DFT results

crystal	case	functional	Sc–P nearest-neighbour bond length for charge 0 [angstrom]	displacement of Sc from the lattice site in charge state 0 [angstrom]
InP (indium phosphide)	Sc atom occupying an In lattice site (Sc_In)	DD-RSH-CAM	2.53	0.08